Relaxed structures from a DFT study of CH4 adsorbed on bare amorphous Al2O3

They can include metastable forms and reference structures, such as a clean host or a free molecule. Learned potentials proposed many of the starting structures, and made any amorphous part.

A slab (Al36CH10O57), relaxed in r2SCAN+rVV10 with the first 52 atoms held:
104
Lattice="10.3634 0 0 -0.0736 10.699 0 0 0 27" pbc="T T F"
H 0.559 4.656 5
H 9.607 0.713 5.199
H 5.632 10.403 5.731
O 0.467 5.129 5.829
O 9.748 10.666 5.761
H 9.216 6.821 6.071
O 5.081 10.394 6.52
H 5.85 3.325 6.611
H 1.074 0.032 6.696
O 8.667 6.339 6.703
O 9.895 2.857 6.856
O 7.309 9.059 6.923
O 7.394 1.112 7.008
O 5.21 2.731 7.013
O 2.407 3.369 7.13
Al 9.449 4.684 7.081
Al 1.776 5.05 7.104
O 2.843 6.349 7.106
Al 8.641 10.293 7.097
O 1.708 0.529 7.281
Al 1.059 2.227 7.485
Al 5.694 1.061 7.626
O 7.882 4.029 7.639
O 9.609 8.793 7.656
Al 8.473 2.212 7.85
Al 5.698 9.097 7.78
Al 8.071 7.673 7.858
O 3.776 9.044 8.201
Al 3.864 3.176 8.336
O 0.419 4.942 8.326
O 9.387 0.712 8.424
Al 3.141 7.388 8.432
O 4.031 1.361 8.509
O 6.329 7.542 8.528
Al 2.936 10.63 8.5
O 5.972 10.427 8.972
Al 6.879 4.149 9.114
O 0.801 2.328 9.245
O 5.134 4.168 9.174
Al 10.305 8.272 9.16
O 1.593 7.613 9.329
O 9.011 7.104 9.36
O 7.605 2.534 9.503
O 2.728 4.054 9.619
Al 0.226 0.58 9.739
O 4.096 6.629 9.674
Al 0.954 4.024 9.782
O 1.936 10.629 9.955
O 7.274 5.504 10.122
Al 5.875 6.843 10.183
O 9.971 9.604 10.252
Al 4.009 4.947 10.604
Al 5.89 10.109 10.679
Al 8.941 6.033 10.776
Al 8.097 1.829 10.996
O 10.141 4.616 10.996
Al 1.836 7.177 11.054
O 6.294 8.393 11.147
O 9.78 1.366 11.179
O 7.254 0.366 11.473
O 0.112 7.35 11.509
O 4.399 10.536 11.549
O 2.459 5.627 11.619
O 5.208 5.95 11.648
O 4.569 3.485 11.708
Al 2.527 10.354 11.694
O 2.548 8.512 11.943
Al 10.09 9.028 11.921
O 2.345 1.484 12.224
O 7.582 2.796 12.415
Al 0.594 1.37 12.527
O 8.524 5.836 12.499
O 0.77 10.309 12.554
Al 3.495 2.627 12.835
Al 6.908 8.339 12.826
O 8.546 9.054 12.781
Al 5.924 3.269 12.854
Al 9.881 4.636 12.879
Al 7.794 10.627 13.137
O 0.004 2.881 13.188
Al 4.851 0.042 13.33
Al 2.391 5.378 13.385
Al 5.126 6.056 13.369
O 5.001 1.805 13.518
O 6.279 9.861 13.592
O 0.706 5.588 13.787
Al 2.698 8.366 13.763
Al 8.734 2.629 13.871
O 2.948 3.86 13.867
O 6.086 4.653 13.927
O 3.529 6.697 13.902
O 6.447 7.083 13.867
O 3.427 9.918 13.958
Al 7.728 5.74 14.148
O 8.691 0.967 14.173
O 8.701 4.237 14.415
O 1.19 8.14 14.558
Al 0.043 6.923 14.742
O 8.778 6.799 15.103
H 1.674 4.825 16.5
H 1.468 6.592 16.534
H 0.016 5.47 16.564
C 1.053 5.635 16.874
H 1.064 5.664 17.961

A slab (Al36CH10O57), relaxed in r2SCAN+rVV10 with the first 52 atoms held:
104
Lattice="10.3634 0 0 -0.0736 10.699 0 0 0 27" pbc="T T F"
H 0.559 4.656 5
H 9.607 0.713 5.199
H 5.632 10.403 5.731
O 0.467 5.129 5.829
O 9.748 10.666 5.761
H 9.216 6.821 6.071
O 5.081 10.394 6.52
H 5.85 3.325 6.611
H 1.074 0.032 6.696
O 8.667 6.339 6.703
O 9.895 2.857 6.856
O 7.309 9.059 6.923
O 7.394 1.112 7.008
O 5.21 2.731 7.013
O 2.407 3.369 7.13
Al 9.449 4.684 7.081
Al 1.776 5.05 7.104
O 2.843 6.349 7.106
Al 8.641 10.293 7.097
O 1.708 0.529 7.281
Al 1.059 2.227 7.485
Al 5.694 1.061 7.626
O 7.882 4.029 7.639
O 9.609 8.793 7.656
Al 8.473 2.212 7.85
Al 5.698 9.097 7.78
Al 8.071 7.673 7.858
O 3.776 9.044 8.201
Al 3.864 3.176 8.336
O 0.419 4.942 8.326
O 9.387 0.712 8.424
Al 3.141 7.388 8.432
O 4.031 1.361 8.509
O 6.329 7.542 8.528
Al 2.936 10.63 8.5
O 5.972 10.427 8.972
Al 6.879 4.149 9.114
O 0.801 2.328 9.245
O 5.134 4.168 9.174
Al 10.305 8.272 9.16
O 1.593 7.613 9.329
O 9.011 7.104 9.36
O 7.605 2.534 9.503
O 2.728 4.054 9.619
Al 0.226 0.58 9.739
O 4.096 6.629 9.674
Al 0.954 4.024 9.782
O 1.936 10.629 9.955
O 7.274 5.504 10.122
Al 5.875 6.843 10.183
O 9.971 9.604 10.252
Al 4.009 4.947 10.604
Al 5.889 10.109 10.68
Al 8.941 6.033 10.776
Al 8.097 1.829 10.996
O 10.141 4.616 10.996
Al 1.836 7.178 11.054
O 6.295 8.393 11.147
O 9.779 1.366 11.178
O 7.254 0.365 11.473
O 0.112 7.35 11.51
O 4.399 10.536 11.549
O 2.459 5.627 11.619
O 5.208 5.95 11.647
O 4.569 3.484 11.708
Al 2.527 10.354 11.694
O 2.548 8.512 11.942
Al 10.089 9.028 11.921
O 2.344 1.484 12.225
O 7.581 2.796 12.415
Al 0.593 1.37 12.527
O 8.524 5.836 12.499
O 0.77 10.309 12.554
Al 3.494 2.627 12.835
Al 6.908 8.338 12.826
O 8.546 9.054 12.781
Al 5.923 3.269 12.854
Al 9.88 4.636 12.879
Al 7.794 10.626 13.137
O 0.004 2.882 13.187
Al 4.851 0.042 13.33
Al 2.39 5.378 13.386
Al 5.125 6.056 13.369
O 5 1.805 13.518
O 6.278 9.861 13.592
O 0.705 5.586 13.791
Al 2.697 8.366 13.763
Al 8.733 2.63 13.871
O 2.949 3.86 13.867
O 6.085 4.653 13.927
O 3.528 6.697 13.902
O 6.445 7.083 13.866
O 3.427 9.918 13.959
Al 7.726 5.739 14.147
O 8.693 0.966 14.171
O 8.7 4.238 14.416
O 1.188 8.14 14.557
Al 0.039 6.925 14.738
O 8.775 6.8 15.101
H 1.653 4.835 16.525
H -0.009 5.473 16.587
H 1.435 6.602 16.555
C 1.026 5.643 16.897
H 1.04 5.674 17.984

A slab (Al36CH10O57), relaxed in r2SCAN+rVV10 with the first 52 atoms held:
104
Lattice="10.3634 0 0 -0.0736 10.699 0 0 0 27" pbc="T T F"
H 0.559 4.656 5
H 9.607 0.713 5.199
H 5.632 10.403 5.731
O 0.467 5.129 5.829
O 9.748 10.666 5.761
H 9.216 6.821 6.071
O 5.081 10.394 6.52
H 5.85 3.325 6.611
H 1.074 0.032 6.696
O 8.667 6.339 6.703
O 9.895 2.857 6.856
O 7.309 9.059 6.923
O 7.394 1.112 7.008
O 5.21 2.731 7.013
O 2.407 3.369 7.13
Al 9.449 4.684 7.081
Al 1.776 5.05 7.104
O 2.843 6.349 7.106
Al 8.641 10.293 7.097
O 1.708 0.529 7.281
Al 1.059 2.227 7.485
Al 5.694 1.061 7.626
O 7.882 4.029 7.639
O 9.609 8.793 7.656
Al 8.473 2.212 7.85
Al 5.698 9.097 7.78
Al 8.071 7.673 7.858
O 3.776 9.044 8.201
Al 3.864 3.176 8.336
O 0.419 4.942 8.326
O 9.387 0.712 8.424
Al 3.141 7.388 8.432
O 4.031 1.361 8.509
O 6.329 7.542 8.528
Al 2.936 10.63 8.5
O 5.972 10.427 8.972
Al 6.879 4.149 9.114
O 0.801 2.328 9.245
O 5.134 4.168 9.174
Al 10.305 8.272 9.16
O 1.593 7.613 9.329
O 9.011 7.104 9.36
O 7.605 2.534 9.503
O 2.728 4.054 9.619
Al 0.226 0.58 9.739
O 4.096 6.629 9.674
Al 0.954 4.024 9.782
O 1.936 10.629 9.955
O 7.274 5.504 10.122
Al 5.875 6.843 10.183
O 9.971 9.604 10.252
Al 4.009 4.947 10.604
Al 5.889 10.109 10.679
Al 8.941 6.033 10.776
Al 8.097 1.829 10.996
O 10.141 4.616 10.996
Al 1.836 7.178 11.054
O 6.294 8.393 11.147
O 9.779 1.366 11.178
O 7.254 0.365 11.473
O 0.112 7.35 11.51
O 4.399 10.536 11.549
O 2.459 5.627 11.618
O 5.208 5.95 11.647
O 4.569 3.484 11.708
Al 2.527 10.354 11.694
O 2.547 8.511 11.943
Al 10.089 9.028 11.921
O 2.344 1.484 12.224
O 7.581 2.796 12.415
Al 0.594 1.37 12.527
O 8.524 5.836 12.499
O 0.77 10.309 12.555
Al 3.494 2.627 12.835
Al 6.907 8.338 12.826
O 8.546 9.054 12.781
Al 5.923 3.269 12.853
Al 9.88 4.635 12.879
Al 7.794 10.626 13.137
O 0.003 2.881 13.188
Al 4.851 0.042 13.33
Al 2.39 5.378 13.385
Al 5.125 6.056 13.369
O 5 1.805 13.518
O 6.278 9.86 13.591
O 0.705 5.586 13.789
Al 2.697 8.366 13.764
Al 8.733 2.629 13.872
O 2.948 3.859 13.867
O 6.085 4.653 13.927
O 3.528 6.697 13.902
O 6.445 7.083 13.867
O 3.426 9.918 13.958
Al 7.726 5.739 14.147
O 8.69 0.966 14.174
O 8.7 4.237 14.415
O 1.189 8.139 14.559
Al 0.039 6.924 14.738
O 8.775 6.8 15.102
H 1.65 4.819 16.514
H -0.007 5.468 16.582
H 1.444 6.588 16.558
C 1.03 5.628 16.893
H 1.044 5.651 17.98

A slab (Al36CH10O57), relaxed in r2SCAN+rVV10 with the first 52 atoms held:
104
Lattice="10.3634 0 0 -0.0736 10.699 0 0 0 27" pbc="T T F"
H 0.559 4.656 5
H 9.607 0.713 5.199
H 5.632 10.403 5.731
O 0.467 5.129 5.829
O 9.748 10.666 5.761
H 9.216 6.821 6.071
O 5.081 10.394 6.52
H 5.85 3.325 6.611
H 1.074 0.032 6.696
O 8.667 6.339 6.703
O 9.895 2.857 6.856
O 7.309 9.059 6.923
O 7.394 1.112 7.008
O 5.21 2.731 7.013
O 2.407 3.369 7.13
Al 9.449 4.684 7.081
Al 1.776 5.05 7.104
O 2.843 6.349 7.106
Al 8.641 10.293 7.097
O 1.708 0.529 7.281
Al 1.059 2.227 7.485
Al 5.694 1.061 7.626
O 7.882 4.029 7.639
O 9.609 8.793 7.656
Al 8.473 2.212 7.85
Al 5.698 9.097 7.78
Al 8.071 7.673 7.858
O 3.776 9.044 8.201
Al 3.864 3.176 8.336
O 0.419 4.942 8.326
O 9.387 0.712 8.424
Al 3.141 7.388 8.432
O 4.031 1.361 8.509
O 6.329 7.542 8.528
Al 2.936 10.63 8.5
O 5.972 10.427 8.972
Al 6.879 4.149 9.114
O 0.801 2.328 9.245
O 5.134 4.168 9.174
Al 10.305 8.272 9.16
O 1.593 7.613 9.329
O 9.011 7.104 9.36
O 7.605 2.534 9.503
O 2.728 4.054 9.619
Al 0.226 0.58 9.739
O 4.096 6.629 9.674
Al 0.954 4.024 9.782
O 1.936 10.629 9.955
O 7.274 5.504 10.122
Al 5.875 6.843 10.183
O 9.971 9.604 10.252
Al 4.009 4.947 10.604
Al 5.89 10.109 10.68
Al 8.941 6.033 10.776
Al 8.097 1.829 10.996
O 10.141 4.616 10.996
Al 1.836 7.178 11.054
O 6.294 8.393 11.147
O 9.779 1.366 11.178
O 7.254 0.366 11.473
O 0.112 7.35 11.51
O 4.399 10.536 11.549
O 2.459 5.627 11.618
O 5.208 5.95 11.647
O 4.569 3.484 11.708
Al 2.527 10.354 11.694
O 2.547 8.512 11.943
Al 10.089 9.028 11.921
O 2.344 1.484 12.224
O 7.582 2.796 12.415
Al 0.594 1.37 12.527
O 8.524 5.836 12.499
O 0.77 10.309 12.555
Al 3.495 2.627 12.835
Al 6.908 8.338 12.826
O 8.546 9.054 12.781
Al 5.923 3.269 12.854
Al 9.88 4.636 12.879
Al 7.794 10.626 13.137
O 0.003 2.881 13.187
Al 4.851 0.042 13.33
Al 2.39 5.378 13.385
Al 5.125 6.056 13.369
O 5 1.805 13.518
O 6.278 9.861 13.592
O 0.705 5.587 13.789
Al 2.697 8.366 13.764
Al 8.733 2.629 13.871
O 2.948 3.86 13.867
O 6.086 4.653 13.927
O 3.528 6.697 13.902
O 6.445 7.083 13.867
O 3.427 9.918 13.959
Al 7.726 5.739 14.148
O 8.691 0.966 14.173
O 8.7 4.237 14.416
O 1.189 8.139 14.559
Al 0.04 6.924 14.738
O 8.776 6.8 15.102
H 1.692 4.845 16.518
H 0.009 5.426 16.556
H 1.416 6.603 16.564
C 1.032 5.627 16.888
H 1.025 5.645 17.975
